Simulation summary

* InMg5Rh4(110) surface (space group P4/mmm), 4.4 Å film: r2SCAN meta-GGA density of states within about 0.2 eV of the Fermi level 1.080 states/eV per atom
* Au5CoIn4(010) surface (space group Cm), 4.4 Å film: DFT (PBEsol) surface energy 0.9 J/m2
* Co4NbW (space group F-43m): DFT (PBEsol) net magnetic moment 0.1 μB/atom
* C4Hf3Mo (space group P-1), point defect N(C) (next to 5 Hf and 1 Mo), 1 in 16: r2SCAN+SOC (remark: doubtful: it includes the strain energy of another functional's geometry) substitution energy -1.8 eV